| compound | symmetry | theory | result |
|---|---|---|---|
| Gd3VO6 | Cmc21 | r²SCAN | magnetic moment 0.00 μB per atom |
| HoHfGe | P4/nmm | LDA | volume per atom 21.1 A^3/atom |